Computed values

Ta3Nb2 (space group I4/mmm) / r2SCAN meta-GGA / B$_0$ 192 GPa
tetragonal intermetallic La$_2$CuAuAl$_6$ (space group P4mm) / r2SCAN meta-GGA / B$_0$ 89 GPa
tetragonal intermetallic TaVW$_4$ (space group P4/mmm) / r2SCAN meta-GGA / B$_0$ 279 GPa
tetragonal ordered SnTe$_{0.8}$Se$_{0.2}$ (space group I4/mmm) / r2SCAN+rVV10 / B$_0$ 48 GPa
CrB-type PrGa / r2SCAN meta-GGA / B$_0$ 56 GPa
trigonal Sc$_2$SeO$_6$ (space group P321) / r2SCAN meta-GGA / B$_0$ 175 GPa
orthorhombic intermetallic ScMoGa (space group Imma) / r2SCAN meta-GGA / B$_0$ 136 GPa
tetragonal intermetallic MgZrAg (space group P4/nmm) / r2SCAN meta-GGA / B$_0$ 74 GPa